Simulation summary

| crystal | space group | system | method | result |
|---|---|---|---|---|
| CsCl-type thorium monoselenide | - | element: Th | PBEsol, harmonic | lowest Γ-point optical phonon frequency (PBEsol, negative if imaginary) 142 cm^-1; highest Γ-point phonon frequency without LO-TO splitting (PBEsol) 142 cm^-1; min ω_ph(q) over cell-doubling q (PBEsol, < 0 if imaginary) 72 cm^-1; PBEsol minimum phonon frequency ω_min (negative if imaginary, otherwise set to 0) 0 cm^-1; maximum phonon frequency (PBEsol) 161 cm^-1; average phonon frequency (PBEsol) 122 cm^-1 |
| lithium beryllium oxide (Li2Be2O3) | C2/m | - | PBEsol, harmonic | lowest Γ-point optical phonon frequency (PBEsol, negative if imaginary) 217 cm^-1; highest Γ-point phonon frequency without LO-TO splitting (PBEsol) 889 cm^-1; min ω_ph(q) over cell-doubling q (PBEsol, < 0 if imaginary) 74 cm^-1; PBEsol minimum phonon frequency ω_min (negative if imaginary, otherwise set to 0) 0 cm^-1; maximum phonon frequency (PBEsol) 1043 cm^-1; average phonon frequency (PBEsol) 511 cm^-1 |
| terbium iron carbide (TbFe2C2) | I4/mmm | - | PBEsol, harmonic | lowest Γ-point optical phonon frequency (PBEsol, negative if imaginary) 113 cm^-1; highest Γ-point phonon frequency without LO-TO splitting (PBEsol) 603 cm^-1; min ω_ph(q) over cell-doubling q (PBEsol, < 0 if imaginary) 73 cm^-1; PBEsol minimum phonon frequency ω_min (negative if imaginary, otherwise set to 0) 0 cm^-1; maximum phonon frequency (PBEsol) 660 cm^-1; average phonon frequency (PBEsol) 352 cm^-1 |
| ZrGe (zirconium monogermanide) | Cmcm | element: Ge | PBEsol, harmonic | lowest Γ-point optical phonon frequency (PBEsol, negative if imaginary) 101 cm^-1; highest Γ-point phonon frequency without LO-TO splitting (PBEsol) 255 cm^-1; min ω_ph(q) over cell-doubling q (PBEsol, < 0 if imaginary) 73 cm^-1; PBEsol minimum phonon frequency ω_min (negative if imaginary, otherwise set to 0) 0 cm^-1; maximum phonon frequency (PBEsol) 265 cm^-1; average phonon frequency (PBEsol) 180 cm^-1 |
| L21 PrAu2In | - | - | PBEsol, harmonic | lowest Γ-point optical phonon frequency (PBEsol, negative if imaginary) 67 cm^-1; highest Γ-point phonon frequency without LO-TO splitting (PBEsol) 128 cm^-1; min ω_ph(q) over cell-doubling q (PBEsol, < 0 if imaginary) -8 cm^-1; most negative phonon frequency in PBEsol (negative denotes imaginary, 0 if there are no imaginary modes) -8 cm^-1; maximum phonon frequency (PBEsol) 144 cm^-1 |
| cesium yttrium cadmium selenide (CsYCdSe3) | Cmcm | element: Cs | PBEsol, harmonic | lowest Γ-point optical phonon frequency (PBEsol, negative if imaginary) 34 cm^-1; highest Γ-point phonon frequency without LO-TO splitting (PBEsol) 214 cm^-1; min ω_ph(q) over cell-doubling q (PBEsol, < 0 if imaginary) 18 cm^-1; PBEsol minimum phonon frequency ω_min (negative if imaginary, otherwise set to 0) 0 cm^-1; maximum phonon frequency (PBEsol) 222 cm^-1; average phonon frequency (PBEsol) 112 cm^-1 |
| CaMg4Ge3 | P4/mmm | element: Ca | PBEsol, harmonic | lowest Γ-point optical phonon frequency (PBEsol, negative if imaginary) 44 cm^-1; highest Γ-point phonon frequency without LO-TO splitting (PBEsol) 290 cm^-1; min ω_ph(q) over cell-doubling q (PBEsol, < 0 if imaginary) 19 cm^-1; PBEsol minimum phonon frequency ω_min (negative if imaginary, otherwise set to 0) 0 cm^-1; maximum phonon frequency (PBEsol) 307 cm^-1; average phonon frequency (PBEsol) 174 cm^-1 |
| B2 ScPt | Pm-3m | at: M | PBEsol, harmonic | lowest Γ-point optical phonon frequency (PBEsol, negative if imaginary) 167 cm^-1; highest Γ-point phonon frequency without LO-TO splitting (PBEsol) 167 cm^-1; min ω_ph(q) over cell-doubling q (PBEsol, < 0 if imaginary) 31 cm^-1; PBEsol minimum phonon frequency ω_min (negative if imaginary, otherwise set to 0) 0 cm^-1; maximum phonon frequency (PBEsol) 295 cm^-1; average phonon frequency (PBEsol) 131 cm^-1 |
| D022-TiGa3 | I4/mmm | element: Ga | PBEsol, harmonic | lowest Γ-point optical phonon frequency (PBEsol, negative if imaginary) 113 cm^-1; highest Γ-point phonon frequency without LO-TO splitting (PBEsol) 276 cm^-1; min ω_ph(q) over cell-doubling q (PBEsol, < 0 if imaginary) 81 cm^-1; PBEsol minimum phonon frequency ω_min (negative if imaginary, otherwise set to 0) 0 cm^-1; maximum phonon frequency (PBEsol) 289 cm^-1; average phonon frequency (PBEsol) 172 cm^-1 |
| niobium copper boride (NbCuB4) | P6/mmm | - | PBEsol, harmonic | lowest Γ-point optical phonon frequency (PBEsol, negative if imaginary) -93 cm^-1; highest Γ-point phonon frequency without LO-TO splitting (PBEsol) 878 cm^-1; min ω_ph(q) over cell-doubling q (PBEsol, < 0 if imaginary) -105 cm^-1; PBEsol minimum phonon frequency ω_min (negative if imaginary, otherwise set to 0) -105 cm^-1; maximum phonon frequency (PBEsol) 888 cm^-1 |
| V3MoP4 | P-6m2 | - | PBEsol, harmonic | lowest Γ-point optical phonon frequency (PBEsol, negative if imaginary) 145 cm^-1; highest Γ-point phonon frequency without LO-TO splitting (PBEsol) 436 cm^-1; min ω_ph(q) over cell-doubling q (PBEsol, < 0 if imaginary) 73 cm^-1; PBEsol minimum phonon frequency ω_min (negative if imaginary, otherwise set to 0) 0 cm^-1; maximum phonon frequency (PBEsol) 438 cm^-1; average phonon frequency (PBEsol) 307 cm^-1 |
| calcium copper phosphide (CaCu2P2) | I4/mmm | element: Cu | PBEsol, harmonic | lowest Γ-point optical phonon frequency (PBEsol, negative if imaginary) -53 cm^-1; highest Γ-point phonon frequency without LO-TO splitting (PBEsol) 373 cm^-1; min ω_ph(q) over cell-doubling q (PBEsol, < 0 if imaginary) 33 cm^-1; PBEsol minimum phonon frequency ω_min (negative if imaginary, otherwise set to 0) -53 cm^-1; maximum phonon frequency (PBEsol) 373 cm^-1 |